Calculated properties

crystal; space group; observed; functional; calculated E_gap [eV]
NaCuInAlTe4; I-4; -; DD-RSH-CAM with spin-orbit coupling; 1.75
Hf10CuGa2Sb5; Cm; -; r²SCAN+rVV10; 0.00
tetragonal WSi2; I4/mmm; WSi2 (hexagonal, P6222): band gap = 0.4 eV (film, thermal gap from intrinsic region above 800 K, metastable phase, sheet resistivity vs temperature); HSE06; 0.00
γ-Si3N4; Fd-3m; band gap = 4.8 eV (c (cubic)); r²SCAN+rVV10; 4.00
paracelsian (BaAl2Si2O8); -; -; r²SCAN; 5.57
Pt2Te3; R-3m; -; r²SCAN+D4; 0.00
cubic Li3Bi; -; band gap = 0.7 eV (thermal gap); r²SCAN+rVV10; 0.74
BaC2O5; Cm; -; HSE06; 7.10